Simulation summary

DFT (PBE) run on Zn2SiS4 (Pmn21) finished: computed smallest direct gap = 2.93 eV
HSE06 hybrid DFT run on Mg3ZnS4 (P-43m) finished: computed smallest direct gap = 4.10 eV
HSE06 hybrid DFT run on monoclinic Zr5S9Cl2 (C2/m, #12) finished: computed smallest direct gap = 1.46 eV
HSE06 hybrid DFT run on tetragonal BaNiS2 (P4/nmm, #129) finished: computed smallest direct gap = 0.71 eV
HSE06 hybrid DFT run on monoclinic K3NCl6 (C2/m, #12) finished: computed smallest direct gap = 3.87 eV
r2SCAN+rVV10 run on monoclinic Ra2AgFeS4 (P2_1/m, #11) finished: computed smallest direct gap = 1.20 eV
r2SCAN meta-GGA run on tetragonal BaBOF3 (P4_12_12, #92) finished: computed smallest direct gap = 8.18 eV
HSE06 hybrid DFT run on tetragonal RbSiF5 (I-4, #82) finished: computed smallest direct gap = 8.74 eV, ρ = 2.82 g/cm3
HSE06 hybrid DFT run on rhombohedral ZnAl3ZrN5 (R3m, #160) finished: computed smallest direct gap = 3.86 eV
HSE06 hybrid DFT run on orthorhombic BeHF (Cmc2_1, #36) finished: computed smallest direct gap = 7.14 eV
r2SCAN meta-GGA run on Li3BO3 (P-1) finished: computed smallest direct gap = 5.87 eV
r2SCAN meta-GGA run on orthorhombic Rb2CuVS4 (Fddd, #70) finished: computed smallest direct gap = 1.62 eV